HSE06 predicts that the C–P complex (C<sub>N</sub>–P<sub>Si</sub>) in sinoite (Si<sub>2</sub>N<sub>2</sub>O) (charge -1, spin 1/2, about C1 symmetry, nucleus: C with 1 P at 1.71 Å and 2 Si at 1.77 Å, part of the defect, 1.71 Å from the atom with the most spin) (remark: this charge is never the stable one) has an isotropic ¹³C hyperfine coupling constant of 6.65 MHz, a ¹³C anisotropic hyperfine parameter b (A∥ = a + 2b) of 1.74 MHz, a net unpaired spin inside the atomic Voronoi polyhedron of 0.017 electrons, a s contribution to the site's PAW-sphere spin magnetisation of 0.001 electrons and a net p-electron spin within the atom's projector augmented-wave sphere of 0.005 electrons.
r2SCAN predicts that a vacancy of O next to a vacancy of O in alpha-Al2O3 (R-3c) (net spin 0 μB at charge +2 and 1 μB at charge +1) (remark: such barriers missed their lab check, and real ones can be far lower) has an E<sub>b</sub>,n (classical, CC diagram, q = +2 before capture) of 2.33 eV, a ΔE<sub>b</sub> for e⁻ capture (Marcus), initial charge state +2 of 2.23 eV, a classical h⁺ capture barrier (CCD curve crossing, q<sub>initial</sub> = +1) of 0.77 eV and a ΔE<sub>b</sub> for h⁺ capture (Marcus), initial charge state +1 of 0.72 eV.
harmonic transition-state theory on optB88-vdW//rev-vdW-DF2 gives the reaction IrO(MeCp)* → Ir(MeCp)* + O* on Ir(100) (remark: the same calculation in rev-vdW-DF2 missed its lab check on barriers) a log10 of the reverse rate constant in s⁻¹ at 300 °C, per site at unit coverages of 2.8.
HSE06-D3(BJ) on r²SCAN+rVV10 geometries predicts that a bilayer of WSiGeN4 (N-Si-N-W-N-Ge-N from the bottom) on WSiGeN4 (N-Ge-N-W-N-Si-N from the bottom) sliding from AbBcBbA BcCaCcB to AbBcBbA CaAbAaC stacking (sites lettered from the bottom, anions in capitals) (remark: not checked against measurements) has a change in the electrostatic potential step (top vacuum minus bottom vacuum) of -304.6 mV and a magnitude of ΔP_2D/2 on switching (out-of-plane dipole per unit area) of 1.349 pC/m.
r²SCAN on r²SCAN+rVV10 geometries gives intact adsorbed CH2 on α-quartz SiO<sub>2</sub>(0001) with a geminal silanol density of 9.7 nm⁻² (adsorption density 0.70 nm⁻²) (remark: at best metastable, as a reacted form is lower) an E<sub>vac</sub>(with adsorbate) − E<sub>vac</sub>(without adsorbate) of -0.12 eV.
CCSD(T)//ωB97X-D3(BJ) predicts that the gas-phase reaction ZrCl<sub>4</sub> + PH<sub>3</sub> → Zr(PH<sub>2</sub>)Cl<sub>3</sub> + HCl (remark: the same calculation in ωB97M-V missed its lab check on transition metals' reaction enthalpies) has a reaction enthalpy ΔH<sub>r</sub> (298 K) of 141.4 kJ/mol.
DD-PBE0 on HSE06 geometries gives the Al–Ge complex (Al<sub>Y</sub>–Ge<sub>Y</sub>) in cubic Y<sub>2</sub>O<sub>3</sub> (Ia-3) (charge 0, spin 1/2, on the Y site with 6 O at a mean 2.28 Å and the Y site with 6 O at a mean 2.28 Å, about C1 symmetry, nucleus: Ge with 3 O at 1.82 to 1.89 Å, part of the defect and with the most spin) (remark: this charge is never the stable one; the isotropic part lacks core polarization) an a<sub>iso</sub>(⁷³Ge) of -814 MHz and a ⁷³Ge dipolar hyperfine constant T (A∥ = a<sub>iso</sub> + 2T) of -17.1 MHz.
r²SCAN+rVV10//rev-vdW-DF2 gives cyclo[CH<sub>2</sub>CH<sub>2</sub>CHCHCH] adsorbed on Al-terminated D0₂₃-ZrAl<sub>3</sub>(110) (remark: the same calculation in rev-vdW-DF2 missed its lab check) a ΔE<sub>f</sub> [CH<sub>4</sub>(g)/H<sub>2</sub>(g) reference] of 4.88 eV.
HSE06 ΔSCF on r²SCAN geometries gives the metal atom (of those within 4 Å) whose 1s level changes most at an O vacancy (charge +2) in amorphous In-Ga-Zn-O (In:Ga:Zn = 2:3:1) (remark: not checked against measurements; a learned potential made the glass; some sites include a lasting rearrangement of the glass) a 1σ width of the Ga 2p core-level shift (CLS) distribution for the 18 sites where that species is Ga of 0.41 eV, a 1σ width of the In 3d core-level shift (CLS) distribution for the 14 sites where that species is In of 0.38 eV and a 1σ width of the Zn 2p core-level shift (CLS) distribution for the 4 sites where that species is Zn of 0.44 eV.
rev-vdW-DF2 gives the reaction MoCp2Cl2* → MoCp2Cl* + Cl* on Mo(110) precovered with 11.4 H per nm² (lateral cell area: 1.75 nm²) (remark: this method missed its lab check on clean surfaces' barriers; any barrier to entering the layer is left out) a transition-state energy relative to the gas-phase reactant of -2.29 eV.
RPBE//rev-vdW-DF2 gives SiH3N(CH3)2 adsorbed on Si-terminated tetragonal MoSi2(112) precovered with 3.6 (Cp) per nm² (1.65 nm² cell) (remark: the same calculation in rev-vdW-DF2 missed its lab check on clean surfaces; the search may have missed a lower arrangement of the layer) an adsorption energy E<sub>ads</sub> (negative = bound) of 0.36 eV.
r²SCAN+rVV10 on rev-vdW-DF2 geometries predicts that an ordered monolayer of the phosphonic acid C6H7O3P (R-PO(OH)2 → RPO3* + H2, R = phenyl) on clean Pt(111) (4.28 molecules/nm², 2 per cell) (remark: this kind of calculation missed its lab check; such changes were mostly too negative) has a work function shift relative to the uncoated surface of -1.71 eV.
optB86b-vdW on r²SCAN geometries gives Cr diffusing by the vacancy mechanism in Os (P6<sub>3</sub>/mmc) (substituting for Os, as a complex with a vacant Os site) (remark: the same calculation in r2SCAN missed its lab check on differences between solutes) a diffusion activation energy at the equilibrium vacancy concentration of 6.25 eV and an E<sub>a</sub> for diffusion at constant c<sub>v</sub> of 2.94 eV.
PBEsol on r²SCAN geometries gives Be<sub>i</sub> diffusion in Ta<sub>2</sub>AlC (P6<sub>3</sub>/mmc) (remark: not checked against measurements) an activation energy for migration within the (001) plane of 1.11 eV, an upper bound on the 3D migration barrier of 4.98 eV and a dissolution energy of Be at the rate-limiting saddle point (reference: bulk beryllium) of 1.96 eV.
r²SCAN+rVV10 predicts that the band of the scissor of SiH2 bonded to C and Ge (one mode per cell) at the reacting site after the step SiH3CH3(g) → SiH2CH3* + H* (at the two atoms of one dimer (bare Si and bare Ge)) on Si(001)-2×1 surface without adsorbates (A<sub>cell</sub> = 2.4 nm²) (remark: not checked against measurements; the product may have lower forms) has an infrared intensity I<sub>⊥</sub> (per cell, field perpendicular to the surface plane) of 3.4 km/mol.
ωB97M-V/C-PCM//B3LYP-D4 gives HBr-induced splitting of GaCl<sub>2</sub>(H<sub>2</sub>O)-AsH<sub>2</sub> (GaAs model cluster) at its Ga–As bond under aqueous conditions (via initial addition of the incoming ligand to the metal, 1 M etchant as a preformed complex, 3 added explicit waters) (remark: this method missed its lab check; includes the metal's uptake of water; the metal may hold too few waters) a Gibbs free energy of the first transition state (Ga–Br formation, Ga–O cleavage and H transfer) relative to the separated reactants at 25 °C of 36.4 kJ/mol, a free-energy difference at 25 °C (first intermediate, with the bond intact and a non-water entering group attached to the metal, minus separated reactants) of -3.5 kJ/mol and a ΔG(separated reactants → TS2) at 25 °C (H transfer) of 45.2 kJ/mol.
harmonic transition-state theory on r²SCAN+rVV10//rev-vdW-DF2 gives CH<sub>3</sub>CH<sub>2</sub>CH<sub>3</sub>(a) → CH<sub>3</sub>CH<sub>2</sub>CH<sub>2</sub>(a) + H(a) on the Rh(100) facet (remark: the same calculation in rev-vdW-DF2 missed its lab check on barriers) a base-10 logarithm of the forward reaction rate constant in s⁻¹ at 200 °C of 9.0, a base-10 logarithm of the forward reaction rate constant in s⁻¹ at 300 °C of 9.5, a base-10 logarithm of the forward reaction rate constant in s⁻¹ at 400 °C of 9.9, a log10 of the reverse rate constant in s⁻¹ at 300 °C, per site at unit coverages of 7.4 and a base-10 logarithm of the reactive sticking coefficient at 300 °C of -0.6.
harmonic transition-state theory on rev-vdW-DF2 gives the reaction Ru(cyclo[CH2CHCHCHCHCH])(cymene)* → Ru(cymene)* + cyclo[CH2CHCHCHCHCH]* on Ru(10-11) (cymene: p-cymene) (remark: this method missed its lab check on barriers; an adsorbate's ring lies on the surface, and has nearly left its metal; only an estimate, as no saddle converged) a base-10 logarithm of the forward reaction rate constant in s⁻¹ at 200 °C of 11.5, a base-10 logarithm of the forward reaction rate constant in s⁻¹ at 300 °C of 11.7 and a base-10 logarithm of the forward reaction rate constant in s⁻¹ at 400 °C of 11.9.
r²SCAN ΔSCF on r²SCAN+rVV10 geometries predicts that a C atom (bonded to 2 H and 2 F) of intact adsorbed CH2F2 on hydroxylated m-HfO<sub>2</sub>(-111) slab with 2.3 singly coordinated and 2.3 bridge-bonded OH groups per nm² of surface (adsorption density 0.76 nm⁻²) (remark: not checked against measurements) has a C 1s core-level shift in the initial-state approximation, referenced to C with 2 H and 2 F bonded neighbours in gaseous CH<sub>2</sub>F<sub>2</sub> of 0.36 eV.
HSE06 gives Ni on Zn's site in wurtzite ZnO (P63mc) (charge 0, spin 1, about Cs symmetry, nucleus: O with 4 Zn at 1.97 to 1.98 Å, 3.18 Å from the atom with the most spin) a ¹⁷O quadrupolar coupling constant C<sub>Q</sub> of -0.11 MHz, a net unpaired spin inside the atomic Voronoi polyhedron of 0.002 electrons and a net p-electron spin within the atom's projector augmented-wave sphere of 0.001 electrons.
DD-RSH-CAM predicts that C-site Cd (Cd<sub>C</sub>) in Si<sub>2</sub>CN<sub>4</sub> (Aea2) has a transition level ε(0/2−) measured from the VBM of 4.46 eV and a transition level ε(0/2−) measured down from the CBM of 3.00 eV.
r2SCAN gives a Ga atom (bonded to 4 O and 1 H; to 5 O without the defect; 1.74 Å from the defect) at interstitial H (charge -1; as H on metal; nearest metals Zn at 1.7 Å, Ga at 1.7 Å, Zn at 2.5 Å, Ga at 2.9 Å and Ga at 3.1 Å) in a-Ga-Zn-O (cation ratio Ga:Zn = 5:1) (remark: not checked against measurements; a learned potential made the glass; usually not the lowest form at this charge; without the cell's charged background, about 0.2 eV higher per unit of positive charge; with the core hole its sign may differ) an initial-state ΔBE(Ga 1s) vs. the Ga mean in the defect-free film of -0.40 eV and an initial-state ΔBE(Ga 1s) vs. the same atom without the defect of -0.46 eV.
TASK on r²SCAN+rVV10 geometries gives a shorted capacitor of wurtzite Al0.67Sc0.33N (0001) between Pt(111) electrodes (8 cation planes thick, ordered alloy with zigzag chains of the rarer cation, fcc Pt strained to fit the film, abrupt single-domain model, with Mo in place of the metal of the electrode's first plane at its top interface) (remark: not checked against measurements; an electrode reconstructed) an interface-averaged electron Schottky barrier in the up-polarized state minus that in the down-polarized state of 0.15 eV.
HSE06 gives a Si atom (bonded to 1 H at 1.47 Å, 2 O at 1.65 to 1.67 Å and 1 N at 1.78 Å; bonded to the added H; 2.5 Å into the amorphous Si4O5N2 from the interface) at an O vacancy with added H (charge -1; 2.1 Å into the amorphous Si4O5N2 from the interface) in a stack of Si(001)–Si<sub>4</sub>O<sub>5</sub>N<sub>2</sub> interface (remark: one small model of the interface) a ground-state IAO charge of Si of 1.47 e.